Simulation summary

Formula; Symmetry; System; measured; Method; Result
Be2Br3F; #162; window: 120 400; -; GGA-PBEsol; "frequency of the most intense Raman mode in the 120–400 cm⁻¹ range 134 1/cm; Raman scattering efficiency of the strongest peak in the 120–400 cm⁻¹ range 102.2 10⁻⁹ per cm and steradian; total Raman efficiency S_tot in the 120–400 cm⁻¹ window without LO lines 140.0 10⁻⁹ per cm and steradian; Raman area ratio A_peak/A_total (strongest peak within 120–400 cm⁻¹ over full spectrum) 49 %; ω_max(Γ) without LO-TO splitting 856 1/cm"
CaNiSi; #62; -; -; r²SCAN+rVV10; "mass density 4.19 g/cc; energy relative to the most stable decomposition products 74 meV/atom; cohesive energy of the solid 4.50 eV/atom; DOS at EF 0.57 per eV per atom"
antiferroelectric CNNa; -; -; -; r²SCAN; net magnetic moment μ 0.00 μB per atom
F2Fe; #61; -; F2Fe (rutile, P42/mnm): density 4.28 g/cm³; r²SCAN+U; "mass density 4.60 g/cc; energy relative to the most stable decomposition products 29 meV/atom"